MACE-MPA-0 (machine-learned potential) gives Ca₂Si₃ in Immm a Hill-averaged shear modulus GH of 34.09 GPa, a polycrystalline Young's modulus (Hill) of 86.70 GPa, a ν_VRH of 0.272, a polycrystalline longitudinal sound velocity of 6.408 km s⁻¹, an aggregate shear-wave velocity VS of 3.587 km s⁻¹ and a ΘD (elastic) of 433.6 K.
SevenNet-0 (machine-learned potential) predicts that Ti₂Ta₃ in R-3m (remark: without LO-TO splitting) has a maximum zone-center phonon frequency (no LO-TO splitting) of 158 1/cm.
PET-OMAD-S (machine-learned potential) gives La₂AuCuGe₂ in P3m1 (remark: without LO-TO splitting) a maximum zone-center phonon frequency (no LO-TO splitting) of 196 1/cm.
HSE06 predicts that Na3AgBr3I in Cm has a computed band gap of 4.08 eV.